DFT results

[HSE06 on r2SCAN geometries] amorphous InGaZnO4 generated with a cooling rate of 270 K/ps, Zn atom (bonded to 6 O; to 4 O without the defect; 3.49 Å from the defect) at an O vacancy (charge 0; the missing O was bonded to 1 In, 1 Ga and 2 Zn; nearest metals In at 1.6 Å, Zn at 1.8 Å, Ga at 2.3 Å, Zn at 2.8 Å and Ga at 3.4 Å) (remark: such values missed their lab check; a learned potential made the glass): zinc-67 quadrupolar coupling C_Q = -22.9 MHz